{"formula": "tetragonal MgLaZn₂In", "sg": "I4̄m2", "xc": "r2SCAN meta-GGA", "formation energy per atom [eV per atom]": -0.43}